DFT results

## CaIrGaAl (C2/m), (001) surface, 7.1 Å film
PET-OMAD-S (machine-learned potential) results
specific surface energy: 1.00 J/m²

## Pb4Sn3S4Se3 (#8), point defect Sb_S (site 3 of 4), sublattice concentration 1/12
DFT-LDA results
remark: doubtful: it includes the strain energy of another functional's geometry
energy of substitution: 1.88 eV

## ordered Rb0.2Na0.8I (#12), (100) face, 13.4 Å thick layer
HISS+SOC results
calculated minimum direct band gap: 4.321 eV

## Co-Zn compound Co4Zn (#87), (110) face, 11.8 Å thick layer
DFT (PBEsol) results
magnetization M: 1.25 μB/atom

## ordered WSe1.5Te0.5 (#156), neutral point defect V_W (site 3 of 4), 36-atom cell, chemical potentials of the pure elements
rMS-RPBEl results
remark: doubtful: it includes the strain energy of another functional's geometry
ΔE_f: 3.47 eV

## Hf-Pt-Al compound HfPtAl (#157), neutral point defect V_Al, 27-atom simulation cell
DFT (PBEsol) results
DOS within ~0.4 eV of E_F: 0.452 states/eV per atom

## AgCoTe2 (silver cobalt telluride) (#166)
hybrid DFT (HSE06) results
DOS within ~0.4 eV of E_F: 0.180 states/eV per atom

## V2Ir3Zn (P4/mmm)
r2SCAN+D3(BJ) results
DOS within ~0.4 eV of E_F: 0.794 states/eV per atom

## Ti4PdS8 (titanium palladium sulfide) (#12), point defect Cl_S (site 1 of 3), sublattice concentration 1/16
DFT (r2SCAN) results
energy of substitution: -0.42 eV

## Cu2Ge3O8 (#12), (100) face, 4.8 Å thick layer
hybrid DFT (HSE06) results
remark: not the ground state
magnetization M: 0.15 μB/atom

## BaGe2 (Cmmm)
DFT (PBEsol) results
DOS within ~0.4 eV of E_F: 0.486 states/eV per atom

## Ba2CN2I2 (#12), neutral point defect V_Ba, 28-atom simulation cell
DFT (PBEsol) results
remark: doubtful: the moment doesn't fit the electron count, so bands are partly filled on this k-mesh
total spin moment per cell: 1.603 Bohr magnetons
largest on-site spin moment: 0.425 Bohr magnetons

## Mg-Pt-Al compound MgPt5Al2 (#139)
EAM (force field) results
remark: doubtful: it relaxed to a cell whose proportions differ from the given one's by over 8%
VRH shear modulus G: 53.90 GPa
VRH-averaged elastic modulus E: 149.0 GPa
elastic stiffness c11: 265.3 GPa
elastic stiffness c12: 194.3 GPa
elastic stiffness c13: 184.3 GPa
elastic stiffness c33: 250.3 GPa

## LiZnPO4 (#82), point defect Sn_P, sublattice concentration 1/5
hybrid DFT (HSE06) results
calculated widest gap in the density of states around E_F: 4.178 eV
calculated HOMO-LUMO gap: 0.219 eV
total spin moment per cell: 1 Bohr magnetons
largest on-site spin moment: 0.211 Bohr magnetons

## SnPt3S2Se6, two-dimensional crystal
r2SCAN+D3(BJ) results
remark: doubtful
E_vac − E_VBM: 5.88 eV

## Au3GeSb (#2), (010) face, 12.4 Å thick layer
PBEsol+D3(BJ) results
work function φ: 4.50 eV

## CdSiPAs (#9), point defect Hg_Cd, sublattice concentration 1/8
TASK results
calculated widest gap in the density of states around E_F: 1.969 eV
calculated HOMO-LUMO gap: 1.969 eV

## Zr4AlAs (P4/mcc), neutral As vacancy, 24-atom cell, from the pure elements
hybrid DFT (HSE06) results
remark: doubtful: it includes the strain energy of another functional's geometry
ΔE_f: 3.77 eV

## Sc4SeS3 (Cmmm), Cl substituting for S (site 1 of 2), 1 in 12
SOGGA results
DOS within ~0.4 eV of E_F: 0.524 states/eV per atom

## NbW3S3Se5 (Pm), neutral S vacancy (site 2 of 3), 24-atom cell, from the pure elements
PET-MAD-S 1.6 (machine-learned potential) results
remark: doubtful: it includes the strain energy of another functional's geometry
ΔE_f: 3.80 eV

## K2OsO2Cl4 (I4/mmm), (101) surface, 5.4 Å film
hybrid DFT (HSE06) results
specific surface energy: 0.06 J/m²

## Sc-Ag-Zn compound ScAg2Zn (#99), (110) face, 9.4 Å thick layer
DFT (r2SCAN) results
work function φ: 3.89 eV

## Ba-Pt-Pd-Ga compound Ba2PtPd3Ga4 (#21), point defect Ag_Pd (5-fold site), sublattice concentration 1/9
DFT (r2SCAN) results
DOS within ~0.4 eV of E_F: 0.495 states/eV per atom

## HfMnIr2 (Pmmm), neutral Hf-on-Ir antisite (site 2 of 2), 32-atom cell
GAM results
DOS within ~0.4 eV of E_F: 0.481 states/eV per atom
total spin moment per cell: 0.002 Bohr magnetons
largest on-site spin moment: 3.765 Bohr magnetons

## Ta-Ti-Nb compound TaTiNb22 (#12)
DFT (r2SCAN) results
V/N: 18.0 Å3/atom

## Heusler Co2MnGa (Fm-3m), Mo substituting for Mn, 1 in 8
DFT (r2SCAN) results
energy of substitution: 0.09 eV

## ordered V8Al0.5In0.5 (#12)
GAM results
DOS within ~0.4 eV of E_F: 1.361 states/eV per atom
energy of mixing ΔE_mix (reference states: V8Al and V8In, both in space group I4/mmm): 4.471 meV/atom

## Sc2GeSe4 (R3m), S substituting for Se (site 1 of 4), 1 in 16
rVV10 results
DOS within ~0.4 eV of E_F: 0.181 states/eV per atom

## GaB4P5 (#160)
hybrid DFT (HSE06) results
DOS within ~0.4 eV of E_F: 0.039 states/eV per atom

## Ba3SnCl2, (010) film, about 10 Å thick (on the ordered crystal's own axes), with Sr for the outermost Ba
DFT (PBEsol) results
average distance from each atom to its closest neighbor: 3.160 angstrom
thickness excluding van der Waals radii: 6.722 angstrom
shortest interatomic distance between a substituted site and the remainder of the film: 3.063 angstrom

## HgCoC4N4Se4 (#82), point defect B_C, B doping level: 25%
Hartree-Fock results
remark: doubtful
calculated widest gap in the density of states around E_F: 9.226 eV

## CsPb2Cl5 (cesium lead chloride) (#71), (100) face, 8.7 Å thick layer
DFT (r2SCAN) results
E_vac − E_VBM: 6.61 eV